Computed values

With GGA-PBEsol, we obtain for Mo3W3Pt2 (C2) an atomic volume of 15.4 Å³/atom. With LAK, we obtain for CoGa2 (P4/mmm) an atomic volume of 15.3 Å³/atom. Calculations on AgSiAs (R3m) with GGA-PBEsol yield an effective mass of electrons of 0.17 m₀. With MACE-MPA-0 (machine-learned potential), we obtain for TiVGe (I4/mmm) a lowest q = 0 optical phonon frequency ν_opt (minus sign if imaginary) of 128.0 cm⁻¹. Calculations on In3Al2P4Sb (Imm2) (ε_[100] = -0.8%, uniaxial) with HSE yield a largest In–ligand distance in the first coordination shell of 2.748 Å and an average transverse strain of 0.208 %. With PBEsol+DMFT, we obtain for KNiF2Cl2 (P4/mmm) (on the lattice of KTiF2Cl2) a largest paramagnetic-state d-shell local moment at long times of 1.098 μ_B, a largest equal-time local magnetic moment of any d shell of 1.468 μ_B and a mass enhancement factor of 1.782. With r2SCAN+D3(BJ)-ATM, we obtain for Ba3CaSe4 (P4/mmm) (ε_[110] = -4.5%, uniaxial) (remark: without LO-TO splitting) a highest optical phonon frequency at Γ of 189 cm⁻¹. With PET-OMAD-S (machine-learned potential), we obtain for CdZn3Se2Te2 (Cm) a heat of formation of -0.50 eV per atom. Calculations on MnFe2ZnN (P4/mmm) (+2% (110) biaxial strain) with HSE yield a theoretical band gap of 0.00 eV. Calculations on PbTi2SnO6 (Amm2) with r²SCAN yield a hole conductivity effective mass (directional harmonic mean) of 0.621 m₀. With HSE, we obtain for B2 NiMn (Pm-3m) (ε_[001] = +4.5%, uniaxial) (remark: without LO-TO splitting) a highest optical phonon frequency at Γ of 249 cm⁻¹. With LAK, we obtain for cubic perovskite BaMoO3 (Pm-3m) an average DOS within approximately ±0.2 eV of the Fermi level of 0.419 states/eV per atom.